DFT results

Formula	Space group	System	Theory	Remark	Result
Mo2Ru4AgAl	R-3m	-3.6% uniaxial strain along [0001]	TM	-	volume 14.2 Å³/atom
In2Al2P3As	R3m	-	r²SCAN	-	computed E_g 1.18 eV
In5PAs4	I-4m2	-	rev-vdW-DF2	-	formation enthalpy -0.18 eV atom⁻¹
Mg4SbAs7	P1	-	r²SCAN	-	maximum zone-centre phonon frequency ω_max of the modelled cell 310.9 cm⁻¹; mixing energy relative to MgSb2 and MgAs2 in the Pna21 structure 9.815 meV per atom
K2MoCl4Br2	I4/mmm	-	HSE	-	formation enthalpy -1.47 eV atom⁻¹
B5N2P2As	I-4m2	at 7.5 GPa	GFN1-xTB (tight binding)	without LO-TO splitting	maximum zone-center phonon frequency (no LO-TO splitting) 939 cm⁻¹
Ta3RuN4	P-6m2	-	r²SCAN-L	-	DOS near E_F (about ±0.2 eV) 0.494 states/eV per atom
TiNb2Mo5	I4/mmm	-	PET-OMAD-S (machine-learned potential)	-	G_H 58.33 GPa; Hill-averaged Young's modulus 160.0 GPa; elastic constant C11 329.5 GPa; elastic constant C12 147.3 GPa; elastic constant C13 146.7 GPa; elastic constant C33 330.8 GPa
Cd3Mg2STe4	Imm2	-	GGA-PBEsol	-	harmonic mean of the directional hole effective masses 0.313 m_e; G_H 13.25 GPa; Hill-averaged Young's modulus 35.96 GPa; ν_VRH 0.358; longitudinal acoustic velocity (polycrystalline average) 3.507 km/s
In3NSb2	P3m1	-	GGA-PBEsol	-	DOS near E_F (about ±0.2 eV) 0.276 states/eV per atom
NiPtPd8Bi2	C2/m	at 1.5 GPa	GGA-PBEsol	-	DOS near E_F (about ±0.4 eV) 0.875 states/eV per atom
BaSnN2	I-42d	-	r²SCAN	-	low-frequency dielectric constant 18.0
MgScNO	P4/mmm	+2.4% uniaxial strain along [001]	WC	-	computed E_g 0.79 eV
Ge3Sn3Se2Te4	C2/m	-	r²SCAN	-	average distance from the Ge site to its 6 nearest neighbors 3.003 Å
SrNbSbO6	Cm	on the lattice of BaNbSbO6	HSE	-	computed E_g (direct) 4.611 eV
SrFeCoSi2	F222	-	PBEsol+SOC	-	DOS near E_F (about ±0.4 eV) 0.617 states/eV per atom